Compound	Symmetry	System	Method	Result
Cu2 O4 Si1	I-42d	(001) in-plane biaxial strain of +1.6%, no out-of-plane cell relaxation	hybrid DFT (HSE06)	maximum spin magnetic moment on a single atom 0.808 Bohr magnetons; energy relative to the unstrained structure 6.347 meV/atom; half-trace of the in-plane stress tensor (compression negative) 5.412 GPa
C2 Si1 V1	R3m	using the MoSiC2 cell parameters	hybrid DFT (HSE06)	mean density of states in a window of roughly ±0.2 eV centred on E_F 0.344 states/eV per atom; Fermi velocity averaged over the Fermi surface 3.358 10⁵ m/s